According to HSE06 hybrid DFT, Ti4V2CN5 [P3m1] has a calculated band gap of 0.00 eV.

At the DFT (PBEsol) level, L12 CrNi₃ ([001] axis strained by +2%, remaining dimensions unchanged) shows a lowest optical phonon frequency at Γ (imaginary shown as negative) of 206.5 1/cm.

At the DFT (PBEsol) level, ZrNbCO [No. 123] shows a θD^el of 622.8 K.

At the HSE06+BSE level, Ba3SrO4 [Pm-3m] (+4.5% shear strain between [110] and [001]) shows a refractive index at 589 nm including excitonic effects of 2.075.